When ordered CdTe₀.₂₅Se₀.₂₅S₀.₅ (space group I4̄2m, no. 121) is calculated with r²SCAN+rVV10, the ⟨V$_{Bader}$⟩(Cd) is 21.9 Å^3, the ⟨V$_{Bader}$⟩(Te) is 42.2 Å^3, the ⟨V$_{Bader}$⟩(Se) is 34.1 Å^3 and the ⟨V$_{Bader}$⟩(S) is 30.4 Å^3.
We ran r²SCAN on Ca$_{4}$Ti$_{4}$GeSi$_{3}$O$_{20}$ (space group P1) and found that its ⟨V$_{Bader}$⟩(Ca) is 11.9 Å^3, its ⟨V$_{Bader}$⟩(Ti) is 6.7 Å^3, its ⟨V$_{Bader}$⟩(Ge) is 7.6 Å^3, its ⟨V$_{Bader}$⟩(Si) is 2.8 Å^3 and its ⟨V$_{Bader}$⟩(O) is 14.1 Å^3.
We ran r²SCAN on IrPt$_{2}$Au (space group R-3m) and found that its ⟨V$_{Bader}$⟩(Ir) is 14.7 Å^3, its ⟨V$_{Bader}$⟩(Pt) is 15.6 Å^3 and its ⟨V$_{Bader}$⟩(Au) is 16.1 Å^3.
When C$_{2}$H$_{4}$Cl$_{2}$ (space group Pnma) is calculated with r²SCAN+rVV10, the ⟨V$_{Bader}$⟩(C) is 8.7 Å^3, the ⟨V$_{Bader}$⟩(H) is 6.2 Å^3 and the ⟨V$_{Bader}$⟩(Cl) is 28.6 Å^3.
We ran r²SCAN on Sc$_{3}$Pd$_{12}$Sb (space group P4/mmm) and found that its ⟨V$_{Bader}$⟩(Sc) is 9.9 Å^3, its ⟨V$_{Bader}$⟩(Pd) is 17.2 Å^3 and its ⟨V$_{Bader}$⟩(Sb) is 16.8 Å^3.
We ran r²SCAN+rVV10 on elemental bismuth-II and found that its ⟨V$_{Bader}$⟩(Bi) is 33.1 Å^3.
We ran r²SCAN on Sr3CuRhO6 (space group C2/c) and found that its ⟨V$_{Bader}$⟩(Sr) is 16.0 Å^3, its ⟨V$_{Bader}$⟩(Cu) is 11.5 Å^3, its ⟨V$_{Bader}$⟩(Rh) is 10.6 Å^3 and its ⟨V$_{Bader}$⟩(O) is 13.3 Å^3.
When SrCu9Si4 (space group I4/mcm) is calculated with r²SCAN, the ⟨V$_{Bader}$⟩(Sr) is 17.2 Å^3, the ⟨V$_{Bader}$⟩(Cu) is 12.4 Å^3 and the ⟨V$_{Bader}$⟩(Si) is 14.9 Å^3.
When Sc3Ga2Al (space group P4/mmm) is calculated with r²SCAN, the ⟨V$_{Bader}$⟩(Sc) is 12.4 Å^3, the ⟨V$_{Bader}$⟩(Ga) is 25.1 Å^3 and the ⟨V$_{Bader}$⟩(Al) is 25.5 Å^3.
When ThCuSi (space group P-6m2) is calculated with r²SCAN, the ⟨V$_{Bader}$⟩(Th) is 23.0 Å^3, the ⟨V$_{Bader}$⟩(Cu) is 16.9 Å^3 and the ⟨V$_{Bader}$⟩(Si) is 20.7 Å^3.
We ran r²SCAN on CsRbHfF$_{6}$ (space group P-31c) and found that its ⟨V$_{Bader}$⟩(Cs) is 38.2 Å^3, its ⟨V$_{Bader}$⟩(Rb) is 27.0 Å^3, its ⟨V$_{Bader}$⟩(Hf) is 9.8 Å^3 and its ⟨V$_{Bader}$⟩(F) is 18.6 Å^3.
When HfCoPdZn (space group F-43m) is calculated with r²SCAN, the ⟨V$_{Bader}$⟩(Hf) is 12.9 Å^3, the ⟨V$_{Bader}$⟩(Co) is 14.8 Å^3, the ⟨V$_{Bader}$⟩(Pd) is 19.1 Å^3 and the ⟨V$_{Bader}$⟩(Zn) is 13.0 Å^3.
We ran r²SCAN on Zr$_{12}$ZnIn$_{3}$ (space group P4/mmm) and found that its ⟨V$_{Bader}$⟩(Zr) is 20.1 Å^3, its ⟨V$_{Bader}$⟩(Zn) is 23.2 Å^3 and its ⟨V$_{Bader}$⟩(In) is 28.4 Å^3.
When TlNpBr$_{4}$ (space group C2/c) is calculated with r²SCAN+rVV10, the ⟨V$_{Bader}$⟩(Tl) is 33.2 Å^3, the ⟨V$_{Bader}$⟩(Np) is 22.2 Å^3 and the ⟨V$_{Bader}$⟩(Br) is 38.7 Å^3.
When K$_{3}$BiCl$_{6}$ (space group P2$_{1}$/c) is calculated with r²SCAN+rVV10, the ⟨V$_{Bader}$⟩(K) is 21.5 Å^3, the ⟨V$_{Bader}$⟩(Bi) is 20.1 Å^3 and the ⟨V$_{Bader}$⟩(Cl) is 36.7 Å^3.
When Au$_{6}$ZnGe$_{2}$ (space group C2/m) is calculated with r²SCAN, the ⟨V$_{Bader}$⟩(Au) is 20.0 Å^3, the ⟨V$_{Bader}$⟩(Zn) is 11.9 Å^3 and the ⟨V$_{Bader}$⟩(Ge) is 15.6 Å^3.
We ran r²SCAN on Ge5Se6 (space group C2/m) and found that its ⟨V$_{Bader}$⟩(Ge) is 17.0 Å^3 and its ⟨V$_{Bader}$⟩(Se) is 27.7 Å^3.
When Cs$_{2}$ReClF$_{6}$ (space group C2/m) is calculated with r²SCAN, the ⟨V$_{Bader}$⟩(Cs) is 36.8 Å^3, the ⟨V$_{Bader}$⟩(Re) is 10.1 Å^3, the ⟨V$_{Bader}$⟩(Cl) is 40.2 Å^3 and the ⟨V$_{Bader}$⟩(F) is 16.1 Å^3.
We ran r²SCAN on CoNi$_{4}$Al$_{5}$ (space group P4/mmm) and found that its ⟨V$_{Bader}$⟩(Co) is 18.2 Å^3, its ⟨V$_{Bader}$⟩(Ni) is 17.6 Å^3 and its ⟨V$_{Bader}$⟩(Al) is 5.6 Å^3.
We ran r²SCAN on cubic perovskite AgZnF$_{3}$ and found that its ⟨V$_{Bader}$⟩(Ag) is 19.1 Å^3, its ⟨V$_{Bader}$⟩(Zn) is 7.9 Å^3 and its ⟨V$_{Bader}$⟩(F) is 12.1 Å^3.
When Na2Ag2ThSe4 (space group C2/m) is calculated with r²SCAN+rVV10, the ⟨V$_{Bader}$⟩(Na) is 10.4 Å^3, the ⟨V$_{Bader}$⟩(Ag) is 20.5 Å^3, the ⟨V$_{Bader}$⟩(Th) is 21.4 Å^3 and the ⟨V$_{Bader}$⟩(Se) is 34.8 Å^3.
We ran r²SCAN+rVV10 on Ba3UTe7 (space group Imm2) and found that its ⟨V$_{Bader}$⟩(Ba) is 28.7 Å^3, its ⟨V$_{Bader}$⟩(U) is 22.2 Å^3 and its ⟨V$_{Bader}$⟩(Te) is 43.5 Å^3.
We ran r²SCAN on CaMnZnH$_{6}$ (space group P6$_{3}$/mmc) and found that its ⟨V$_{Bader}$⟩(Ca) is 13.4 Å^3, its ⟨V$_{Bader}$⟩(Mn) is 12.6 Å^3, its ⟨V$_{Bader}$⟩(Zn) is 12.1 Å^3 and its ⟨V$_{Bader}$⟩(H) is 6.5 Å^3.
We ran r²SCAN on ScPd$_{2}$Ga$_{2}$ (space group Pmmn) and found that its ⟨V$_{Bader}$⟩(Sc) is 11.7 Å^3, its ⟨V$_{Bader}$⟩(Pd) is 20.3 Å^3 and its ⟨V$_{Bader}$⟩(Ga) is 15.5 Å^3.
We ran r²SCAN on Nb$_{5}$Ga (space group Cmmm) and found that its ⟨V$_{Bader}$⟩(Nb) is 17.4 Å^3 and its ⟨V$_{Bader}$⟩(Ga) is 18.1 Å^3.
When Pd$_{5}$Ge (space group C2/m) is calculated with r²SCAN, the ⟨V$_{Bader}$⟩(Pd) is 15.5 Å^3 and the ⟨V$_{Bader}$⟩(Ge) is 12.3 Å^3.
When Cs4RbK3Br8 (space group R-3m) is calculated with r²SCAN+rVV10, the ⟨V$_{Bader}$⟩(Cs) is 40.3 Å^3, the ⟨V$_{Bader}$⟩(Rb) is 29.1 Å^3, the ⟨V$_{Bader}$⟩(K) is 22.9 Å^3 and the ⟨V$_{Bader}$⟩(Br) is 48.5 Å^3.
When Li$_{3}$ScI$_{6}$ (space group C2) is calculated with r²SCAN+rVV10, the ⟨V$_{Bader}$⟩(Li) is 4.1 Å^3, the ⟨V$_{Bader}$⟩(Sc) is 11.4 Å^3 and the ⟨V$_{Bader}$⟩(I) is 48.2 Å^3.
When Ba2InPaS6 (space group P21/c) is calculated with r²SCAN+rVV10, the ⟨V$_{Bader}$⟩(Ba) is 26.9 Å^3, the ⟨V$_{Bader}$⟩(In) is 14.7 Å^3, the ⟨V$_{Bader}$⟩(Pa) is 18.3 Å^3 and the ⟨V$_{Bader}$⟩(S) is 29.5 Å^3.
We ran r²SCAN+U+rVV10 on NH$_{4}$CoBr$_{3}$ (space group P-1) and found that its ⟨V$_{Bader}$⟩(N) is 16.1 Å^3, its ⟨V$_{Bader}$⟩(H) is 3.2 Å^3, its ⟨V$_{Bader}$⟩(Co) is 11.3 Å^3 and its ⟨V$_{Bader}$⟩(Br) is 34.9 Å^3.
We ran r²SCAN on Y2Al3Ge (space group Pmm2) and found that its ⟨V$_{Bader}$⟩(Y) is 17.1 Å^3, its ⟨V$_{Bader}$⟩(Al) is 18.1 Å^3 and its ⟨V$_{Bader}$⟩(Ge) is 32.3 Å^3.
When CsRhCdH$_{6}$ (space group P312) is calculated with r²SCAN, the ⟨V$_{Bader}$⟩(Cs) is 40.1 Å^3, the ⟨V$_{Bader}$⟩(Rh) is 18.1 Å^3, the ⟨V$_{Bader}$⟩(Cd) is 19.7 Å^3 and the ⟨V$_{Bader}$⟩(H) is 8.8 Å^3.